Calculated properties

Bi₂Sc₂TeSe (P4mm, #99) / PBEsol / average DOS within approximately ±0.2 eV of the Fermi level: 0.161 states/eV per atom
Ga₂PAs (P3m1, #156) / GFN1-xTB (tight binding) / min. optical phonon freq. at Γ (imag. as negative): 45.34 cm-1
B₄NP₂As (Pm, #6) / GFN1-xTB (tight binding) (remark: without LO-TO splitting) / highest optical phonon frequency at Γ: 857 cm-1
PtNbGe (Pnma, #62) / r2SCAN / average DOS within approximately ±0.4 eV of the Fermi level: 0.551 states/eV per atom / G_H: 58.83 GPa / Hill-averaged Young's modulus: 161.0 GPa / VRH Poisson's ratio: 0.368 / longitudinal wave velocity of the polycrystalline aggregate: 4.763 km s⁻¹ / transverse elastic wave velocity in the polycrystal: 2.174 km s⁻¹
Ir₅RuMoTa (Pmm2, #25) / r2SCAN-L (remark: doubtful: it includes the strain energy of another functional's geometry) / formation energy per atom: -0.45 eV per atom
CO (Pnma, #62), 1 GPa / rev-vdW-DF2 (remark: doubtful) / hole conductivity effective mass (directional harmonic mean): 4.075 mₑ
Fe₂ZnSe₄ (C2/m, #12) / PET-OMat-S (machine-learned potential) (remark: doubtful: it relaxed to a cell whose proportions differ from the given one's by over 8%; without LO-TO splitting) / highest optical phonon frequency at Γ: 264 cm-1
dry ice (CO₂) / r2SCAN+D3(BJ) / electron effective mass: 0.70 mₑ
Al₇Pd₂Y₃ (R3̄m, #166), -1% [0001] uniaxial strain / MACE-MPA-0 (machine-learned potential) / average volume per atom: 18.9 Å3/atom
KRbTe₅ (Cm, #8) / r2SCAN / average volume per atom: 39.2 Å3/atom
Li₂Rh₃ (R3̄m, #166), fixed Rh₃Ni₂ cell / optB86b-vdW / average DOS within approximately ±0.2 eV of the Fermi level: 0.786 states/eV per atom
AgPd₂RhMg₄ (R3̄m, #166), biaxial ε_∥ = +3%, (0001) plane / PET-OMat-S (machine-learned potential) / average volume per atom: 17.1 Å3/atom
Ru₃Ta (Pm3̄m, #221) / HISS / average volume per atom: 14.1 Å3/atom
C6H9InF3NO (P21/c) / SevenNet-l3i5+D3(BJ) (machine-learned potential) (remark: doubtful: the cell is unstable against strain in DFT) / G_H: 5.50 GPa / Hill-averaged Young's modulus: 14.91 GPa / VRH Poisson's ratio: 0.357
chalcopyrite InAuTe₂ / r2SCAN+D3(BJ)-ATM / computed E_g: 0.00 eV
Au₃AgNi₈ (P6̄m2, #187) / PET-OMat-S (machine-learned potential) / min. optical phonon freq. at Γ (imag. as negative): -70.02 cm-1